In5Ga3Se7S (space group P3m1), +1.6% equibiaxial strain in (0001); HSE06+D3; relative change in the (0001) interplanar spacing: -0.741 %
BaNiPdP4 (space group I-4m2); MS0 (remark: doubtful: it includes the strain energy of another functional's geometry); formation energy: -0.63 eV atom⁻¹
Pb2TeS (space group P4/mmm); r2SCAN; calculated density: 7.658 g/cm³; mean NN distance: 3.145 Å; lattice parameter a: 4.447 Å; unit-cell parameter c: 6.293 Å; ⟨dNN⟩ (Pb site, 6-fold coordination): 3.145 Å
Ni3C (nickel carbide) (space group P6322); SevenNet-l3i5 (machine-learned potential); formation energy: 0.02 eV atom⁻¹; vs observed: Ni3C (R-3c): formation enthalpy 9.2 kcal/mol, or 0.0997 eV/atom (298 K)
HgZnSSe (space group P63mc); WC (remark: doubtful: it includes the strain energy of another functional's geometry); formation energy: -0.45 eV atom⁻¹
CuTaVO6 (space group P1); PBEsol+DMFT (remark: not the ground state); largest long-lived d-shell local moment in the paramagnetic state: 0.855 Bohr magnetons; maximum short-time (τ = 0) d-shell moment: 1.443 Bohr magnetons
Al4TeSeS2 (space group P1); rev-vdW-DF2; formation energy: -0.76 eV atom⁻¹
HfW3N2 (space group P4mm); r2SCAN; formation energy: -0.65 eV atom⁻¹
GaAl2P3 (space group P3m1), uniaxially strained by +1.6% along [0001], zero transverse strain; WC; computed minimum direct band gap: 1.953 eV
Hf3ZrO8 (space group Amm2), +1% biaxial strain in the (001) plane; PET-MAD-S 1.6 (machine-learned potential); average volume per atom: 11.3 A^3/atom
Fe6Si (space group R-3m), spin polarization neglected; RPA@PBEsol (remark: doubtful: it includes the strain energy of another functional's geometry); energy difference E − E(FM start): 456.2 meV per Fe atom
CuIn2Bi (space group R3m), at 6 gigapascals; PBEsol; average volume per atom: 22.0 A^3/atom
Ga2Al4AsBi5 (space group P3m1), -2% biaxial strain in the (11-20) plane; PBEsol; average volume per atom: 29.5 A^3/atom
ScPtPd2 (space group P4/mmm); PBEsol; C13: 150.7 GPa; C33: 259.8 GPa; C44: 109.9 GPa; VRH Poisson's ratio: 0.309; aggregate compressional wave velocity VP: 4.920 km s⁻¹; vt (polycrystal): 2.586 km s⁻¹
Ag5Al6 (space group Immm); TM; computed bandgap: 0.00 eV
In3Ga4SbAs6 (space group Cm); r2SCAN; calculated density: 5.456 g/cm³; mean NN distance: 2.515 Å; lattice parameter a: 18.34 Å; lattice constant b: 4.179 Å; unit-cell parameter c: 10.23 Å; β (conventional cell): 111.9 degrees